Calculated properties

Formula; Space group; System; Theory; Remark; Result
trigonal SbSe; P-3m1, trigonal; -; r2SCAN+rVV10; -; "rms displacement of Sb along c at 298 K 0.188 Å; square root of the mean-square displacement (MSD) of Sb along an axis normal to c at 298 K 0.117 Å; rms displacement of Se along c at 298 K 0.152 Å; square root of the mean-square displacement (MSD) of Se along an axis normal to c at 298 K 0.103 Å"
monoclinic MgHg2Te3; Cc, monoclinic; -; HSE06+SOC; -; "intrinsic thermopower at 600 K with a scattering rate proportional to the density of states -636 μV/K; intrinsic thermopower at 900 K with a scattering rate proportional to the density of states -419 μV/K"
monoclinic Y(CH3ON)2(HCO2)3; C2, monoclinic; -; DFT (r2SCAN); -; "F_vib including zero-point energy at 50 K 184 meV/atom; F_vib including zero-point energy at 100 K 183 meV/atom; F_vib including zero-point energy at 200 K 174 meV/atom; F_vib including zero-point energy at 298 K 161 meV/atom; F_vib including zero-point energy at 600 K 98 meV/atom; F_vib including zero-point energy at 1000 K -26 meV/atom"
tetragonal LiCu2SbS4; I-42m, tetragonal; -; DFT (r2SCAN); -; "largest phonon frequency in the Brillouin zone 395 1/cm; ωLO,max at Γ 392 1/cm; DOS-weighted average phonon frequency ωav 208 1/cm; Debye temperature from the mean lattice vibrational frequency 399 K; largest phonon band gap 24 1/cm; E_ZPE 38.7 meV/atom"
cubic HfRuTe; F-43m, cubic; evaluated at temperature T = 300 K; DFT (r2SCAN); -; "upper cut-off frequency enclosing 50% of the integrated spectral thermal conductivity κ(ω) for 100 nm grains 95 1/cm; upper cut-off frequency enclosing 90% of the integrated spectral thermal conductivity κ(ω) for 100 nm grains 156 1/cm"
IrPTe; Pbca; electrons; r2SCAN+SOC; The undoped crystal's own electrons and holes change the coefficient by 10 μV/K or more up to 10¹⁸ per cm³ at 900 K, and the second set's often at heavier doping and lower temperature too. Those values hang on the gap, and on giving electrons and holes the same relaxation time. r2SCAN usually makes a gap too narrow. HSE06 gives these bands a gap of 1.54 eV; "absolute Seebeck coefficient S(T = 900 K) at doping level N = 1e+18 cm⁻³ -580 μV/K; absolute Seebeck coefficient S(T = 900 K) at doping level N = 1e+19 cm⁻³ -448 μV/K; absolute Seebeck coefficient S(T = 900 K) at doping level N = 1e+20 cm⁻³ -258 μV/K; absolute Seebeck coefficient S(T = 900 K) at doping level N = 1e+21 cm⁻³ -107 μV/K"
monoclinic CaPb2UO6; P21/c, monoclinic; p-type carriers; r2SCAN+SOC; -; "absolute Seebeck coefficient S(T = 900 K) at doping level N = 1e+18 cm⁻³ 741 μV/K; absolute Seebeck coefficient S(T = 900 K) at doping level N = 1e+19 cm⁻³ 543 μV/K; absolute Seebeck coefficient S(T = 900 K) at doping level N = 1e+20 cm⁻³ 346 μV/K; absolute Seebeck coefficient S(T = 900 K) at doping level N = 1e+21 cm⁻³ 156 μV/K"
Cu2O; Pn-3m; -; r2SCAN+SOC; The undoped crystal's own electrons and holes change the coefficient by 10 μV/K or more up to 10¹⁸ per cm³ at 600 K and up to 10¹⁹ at 900 K, and the second set's often at heavier doping and lower temperature too. Those values, of which some even have their sign reversed, hang on the gap, and on giving electrons and holes the same relaxation time. r2SCAN usually makes a gap too narrow. HSE06 gives these bands a gap of 1.92 eV; "Seebeck coefficient α at 600 K without doping -224 μV/K; Seebeck coefficient α at 900 K without doping -172 μV/K"
LaPtSi2; Cmcm; -; PBEsol+SOC; -; "superconducting Tc for a Coulomb pseudopotential of 0.10 0.46 K; superconducting Tc for a Coulomb pseudopotential of 0.16 0.00 K"
monoclinic ordered CuAlSe1.5S0.5; C2, monoclinic; n-type carriers; HSE06+SOC; -; "absolute Seebeck coefficient S(T = 900 K) at doping level N = 1e+18 cm⁻³ -438 μV/K; absolute Seebeck coefficient S(T = 900 K) at doping level N = 1e+19 cm⁻³ -249 μV/K; absolute Seebeck coefficient S(T = 900 K) at doping level N = 1e+20 cm⁻³ -124 μV/K"
L12 TiAl3; Pm-3m; -; DFT (r2SCAN); -; "electron–phonon coupling constant λ 0.33; partial λ of the lowest three phonon branches relative to λ_tot 41 %; SC transition temperature (Tc) 0.00 K; anisotropic Tc 0.19 K; renormalized Sommerfeld coefficient γ0(1 + λep) 6.5 mJ/(K² mol of formula units); total density of states at EF (spin up + spin down) 0.52 per eV per atom"
rhombohedral CaAl2As2; R-3m, rhombohedral; evaluated at temperature T = 600 K; DFT (r2SCAN); -; "lattice thermal conductivity along the a axis within a single 100 nm grain 5.2 W/(m K); intragranular κ_lat along the b axis (grain size 100 nm) 5.2 W/(m K); lattice contribution to the thermal conductivity along c within one grain of size 100 nm 4.0 W/(m K)"